r2SCAN molecular dynamics run on pristine Si(100) in the p(2×2) asymmetric-dimer structure, one impact of a neutral 12 eV H atom, incident along the normal, aimed at a point 0.1 Å from the middle of the widest gap between the top atoms, on a line that passes 2.00 Å from Si 1.4 Å below the top and 0.10 Å from Si 2.7 Å below the top, slab at 0 K (remark: not checked against measurements; one trajectory, not a mean) finished: number of substrate bonds left broken = 0.00